## wurtzite AlN (space group P6_3mc), Mg-for-Al substitution complexed with a Ca-for-Al substitution, charge 0, spin 1, about Cs symmetry, nucleus: Al with 4 N at 1.87 to 1.88 Å, 4.86 Å from the atom with the most spin, mean of 2 alike
PBEsol on HSE06 geometries results
remark: the ground state is unsure
aluminum-27 nuclear quadrupole coupling eQV_zz/h: 3.67 MHz
Voronoi spin population of the atom: 0.001 electrons